the elementary step SiH$_{2}$I* → SiHI* + H* at the Co/Si-terminated (100) surface of CoSi was studied in r2SCAN+rVV10//rev-vdW-DF2 (remark: not checked against measurements; a bond is so stretched that an adsorbate may be little more than its pieces; the slab's lower magnetic state isn't used), where its reaction energy with each species adsorbed separately equals 0.34 eV.